one Mg atom on free-standing monolayer 1T-PtSe2 with one Se vacancy in the upper face, where it lands from below | r²SCAN+rVV10 | Bader charge of Mg 1.61 e | Mg magnetic moment (Hirshfeld) 0.00 μB | total spin magnetic moment 0 μB | distance of closest approach between Mg and Se atoms 2.45 angstrom | distance of closest approach between Mg and Pt atoms 2.50 angstrom
interstitial Mg atom in organosilicate glass (SiCOH) with 25% CH2 bridges, q = 0, mean over supercells | r2SCAN (remark: the glass is a bond-switching model) | atoms-in-molecules charge of Mg in the pre-migration state 1.67 e | net spin moment at the start of migration 0 μB | d_min(Mg–X), X = any atom, migration initial state 1.73 angstrom | E_strain of the glass (initial state of migration) 5.10 eV
RuAl (space group Pm-3m), Mg_Al at the unstable stacking fault (USF) of the [001](110) slip system | r2SCAN (remark: this method probably overstates the magnetism) | net atomic charge of Mg from Bader analysis, site nearest the fault plane 1.57 e | shortest interatomic distance from Mg at the site adjacent to the fault plane (closest site) 2.498 angstrom | Bader charge of Mg far from the fault 1.60 e | d_NN(Mg) far from the fault 2.629 angstrom
Rh (space group Fm-3m), Mg substituting for Rh at the unstable stacking fault for 1/6[11-2] slip on (111) | r2SCAN | net atomic charge of Mg from Bader analysis, site nearest the fault plane 1.61 e | shortest interatomic distance from Mg at the site adjacent to the fault plane (closest site) 2.651 angstrom | Bader charge of Mg far from the fault 1.61 e | d_NN(Mg) far from the fault 2.696 angstrom | defect relaxation volume away from the fault, in the bulk-like region 1.5 Å3
TiSi2 (space group Fddd), magnesium diffusion by exchange with a vacancy, substituting for Si, as a complex with a vacant Si site, axes ordered a < b < c | r2SCAN | net atomic charge of Mg from Bader analysis, lowest-energy state 1.53 e | m_Mg, lowest-energy state 0.0 μB | defect-induced volume change upon relaxation, lowest-energy state 6.9 Å3 | d_min(Mg-Ti) in the lowest-energy configuration 2.65 angstrom | d_min(Mg-Si) in the lowest-energy configuration 2.68 angstrom
an extra Mg atom in amorphous Al2SiO5, charge +2, mean over cells | r2SCAN (remark: a learned potential made the glass) | atoms-in-molecules charge of Mg in the pre-migration state 1.79 e | net spin moment at the start of migration 0 μB | d_min(Mg–X), X = any atom, migration initial state 2.07 angstrom | E_strain of the glass (initial state of migration) 2.13 eV
MgO, hydrogen-aluminum pair (H_i–Al_Mg), charge 0, atom: Mg with 1 H at 1.72 Å and 6 O at 2.04 to 2.60 Å, 1.7 Å from the defect | r2SCAN | ground-state q_Bader(Mg) 1.66 e | Bader charge difference Δq of Mg (defective minus pristine crystal) -0.01 e
interstitially incorporated Mg in amorphous SiO2, defect charge +1, energetically preferred site of each cell, arithmetic mean over cells | r2SCAN (remark: a learned potential made the glass) | Bader charge of Mg 1.77 e | total spin magnetic moment 1 μB
one magnesium atom on a suspended hexagonal BN single layer with a four-atom nanopore centred on a missing B site, its three neighbours also missing, adatom at its binding site | r²SCAN+rVV10 | Bader charge of Mg 0.23 e | Mg magnetic moment (Hirshfeld) 0.00 μB | total spin magnetic moment 0 μB | distance of closest approach between Mg and B atoms 3.02 angstrom
AlN (space group P6_3mc), Mg_Al at the (0001) I1 stacking fault, in the q = -1 charge state | r2SCAN | net atomic charge of Mg from Bader analysis, site nearest the fault plane 1.69 e | shortest interatomic distance from Mg at the site adjacent to the fault plane (closest site) 2.023 angstrom | Bader charge of Mg far from the fault 1.69 e | d_NN(Mg) far from the fault 2.021 angstrom
H-covered Si(100)-p(2×1) with all dimers doubly occupied (one H per dimer Si), Mg atom (in C5H5Mg; bonded to 5 C, and to Si of the surface) of the adsorbed product of the step Si-H* + MgCp2 → Si-Mg(C5H5)* + CpH, surface coverage 0.85 nm⁻² | r²SCAN on r²SCAN+rVV10 geometries (remark: the product may have lower forms) | Bader atomic charge q(Mg) in the electronic ground state 1.51 e | Bader charge of Mg with the core hole (hole charge included) 1.39 e | ΔN_Bader of the adsorbate (core-hole state minus ground state, overestimates charge transfer) 0.79
GaN, vacancy-magnesium pair (V_N–Mg_Ga), charge +2, atom: Mg with 3 N at 1.96 to 1.97 Å, part of the defect | r2SCAN | ground-state q_Bader(Mg) 1.59 e
CoSi2 (space group Fm-3m), interstitial magnesium diffusion | r2SCAN | q_Bader(Mg) at the transition state 1.63 e | local magnetic moment on Mg in the transition state 0.0 μB | saddle-point relaxation volume 18.8 Å3 | shortest Mg–Si separation in the transition-state geometry 2.46 angstrom | shortest Mg–Co separation in the transition-state geometry 2.59 angstrom
single Mg atom on S-deficient freestanding monolayer 1H-TaS2, one S atom removed from the top surface, initial adsorption site, atom arriving from below | rev-vdW-DF2 | Bader charge of Mg 1.49 e | Mg magnetic moment (Hirshfeld) 0.00 μB | total spin magnetic moment 0 μB | distance of closest approach between Mg and S atoms 2.39 angstrom
InAs (space group F-43m), substitutional Mg on the In site at the (111) intrinsic stacking fault, in the q = -1 charge state | r²SCAN (VASP) | net atomic charge of Mg from Bader analysis, site nearest the fault plane 1.5 e | distance from Mg on the site closest to the fault plane to its nearest As neighbor 2.601 angstrom | off-center displacement of Mg at the site closest to the fault plane 0.01 angstrom | Bader charge of Mg far from the fault 1.5 e | minimum Mg–As distance far from the fault plane 2.597 angstrom | off-site shift Δr(Mg) at a site remote from the fault 0.00 angstrom
bare Co(0001), Mg atom (in C5H5Mg; bonded to 5 C, and to 3 Co of the surface) of reacted MgCp2 (split into C5H5Mg (on Co) and C5H5 (on Co)), coverage 1.19 per nm² | r²SCAN on r²SCAN+rVV10 geometries (remark: other products may be lower) | Bader atomic charge q(Mg) in the electronic ground state 1.53 e | Bader charge of Mg with the core hole (hole charge included) 1.18 e | ΔN_Bader of the adsorbate (core-hole state minus ground state, overestimates charge transfer) 1.30
gaseous bis(N,N'-diisopropylacetamidinato)magnesium (Mg(iPr-amd)2), Mg atom (bonded to 4 N), single molecule in vacuum | r²SCAN on r²SCAN+rVV10 geometries | Bader atomic charge q(Mg) in the electronic ground state 1.65 e | Bader charge of Mg with the core hole (hole charge included) 2.19 e